* C2F4S2 (space group P21/c): rVV10 density 2.265 g cm⁻³, average nearest-neighbor distance ⟨d$_{NN}$⟩ 1.488 Å, β (conventional cell) 97.30 degrees, mean first-shell distance ⟨R⟩ for the F site 1.374 Å